DFT results

## α-cristobalite SiO$_2$(101) with a single-silanol density of 4.9 nm⁻², band of the antisymmetric C-H stretch of CH3 bonded to N (the lower in wavenumber of 2 such; 6 modes per cell) at the reacting site after the step O-Mo(NMe2)3* → O-MoH(NMe2)2* + MeN=CH2 (earlier: Mo(NMe2)4 binds at O-H and loses NMe2 as HNMe2), 1.6 nm² per periodic cell
DFT-PBEsol results
remark: not checked against measurements; the product may have lower forms
IR band intensity per simulation cell (electric field along the surface normal): 73 km/mol

## H/Si(100)-(2×1) at 1 ML coverage (one H on each dimerized Si), band of the bend of CH bonded to two C and Ru (mixed with the C-C stretch of CH bonded to two C and Ru; the highest in wavenumber of 6 such; 2 modes per cell) at the reacting site after the step Si-H* + RuCp2 → Si-Ru(C5H5)* + CpH, 1.2 nm² per periodic cell
DFT-PBEsol results
remark: not checked against measurements; the product may have lower forms; rough, from few k-points
sum of the two in-plane components of the infrared intensity per cell: 48 km/mol

## HfO$_2$(-111) (monoclinic, hydroxylated, terminal OH 2.3/nm², bridging OH 2.3/nm²), band of the bend of OH bonded to two Hf (the highest in wavenumber of 4 such; one mode per cell) at the reacting site after the step O-H* + O-Hf(OH)3* → (O)2Hf(OH)2* + H2O (earlier: HfCl4 binds at O-H and loses Cl as HCl, then H2O replaces the grafted group's Cl with OH, releasing HCl (three times)), 1.3 nm² per periodic cell
rev-vdW-DF2 results
remark: not checked against measurements; the product may have lower forms
IR band intensity per simulation cell (electric field along the surface normal): 1.0 km/mol